Computed values

## TiI2Cl [Amm2]
r²SCAN+U+rVV10 results
effective mass of electrons: 7.90 m0

## C14H10Br2HgN4S2 [C2/c]
r²SCAN+rVV10 results
effective mass of electrons: 11.00 m0

## CsCd5Cl11 [C2/m]
r²SCAN+rVV10 results
effective mass of electrons: 0.44 m0

## LiSrB3S6 [Cc]
r2SCAN meta-GGA results
effective mass of electrons: 4.00 m0

## RbLiPdCl6 [P312]
r²SCAN+rVV10 results
effective mass of electrons: 9.30 m0

## RbAuSe2 [Cmcm]
r²SCAN+rVV10 results
effective mass of electrons: 0.53 m0

## Fe15O16 [C2/m]
r²SCAN+U results
effective mass of electrons: 9.90 m0

## Ca3BiP [Pnma]
r²SCAN+rVV10 results
effective mass of electrons: 0.39 m0

## AgAuS4 [P2/c]
r2SCAN meta-GGA results
effective mass of electrons: 0.45 m0

## LiCuPtO4 [Imma]
r2SCAN meta-GGA results
effective mass of electrons: 7.80 m0

## Rb3ScNp2O9 [P-3m1]
r2SCAN meta-GGA results
effective mass of electrons: 4.80 m0

## CaSbF5 [Cc]
r2SCAN meta-GGA results
effective mass of electrons: 1.10 m0

## CsRbGeO3 [C2/m]
r2SCAN meta-GGA results
effective mass of electrons: 0.43 m0

## RbSrInCl6 [P-31c]
r²SCAN+rVV10 results
effective mass of electrons: 1.00 m0

## Cs3AlSb2 [Ibam]
r²SCAN+rVV10 results
effective mass of electrons: 0.25 m0

## RbSeH·H2O [Cmc21]
r²SCAN+rVV10 results
effective mass of electrons: 0.38 m0

## CuNiCr2O8 [C2/m]
r²SCAN+U results
effective mass of electrons: 5.30 m0

## CsScGeBr6 [P312]
r²SCAN+rVV10 results
effective mass of electrons: 42.00 m0

## LiBe2AsH2 [P21/m]
r2SCAN meta-GGA results
effective mass of electrons: 0.55 m0

## wurtzite-stannite Ag2HgSnSe4
HSE06 + SOC results
effective mass of electrons: 0.08 m0

## Mg3(AsO4)2 [P21/c]
r2SCAN meta-GGA results
effective mass of electrons: 0.47 m0

## In2VF4 [I4/mmm]
r²SCAN+U results
effective mass of electrons: 0.47 m0

## Cu2Mn2O7 [C2/c]
r²SCAN+U results
effective mass of electrons: 1.30 m0

## C9H6O7Sr [P-1]
r²SCAN+rVV10 results
effective mass of electrons: 12.00 m0